Crystal & Space group & Theory & Calculated least direct gap [eV] \\
\hline
K2BaBr4 & I-42d & r2SCAN+rVV10 & 5.20 \\
orthorhombic BC2N & P2221 & HSE06 hybrid DFT & 3.33 \\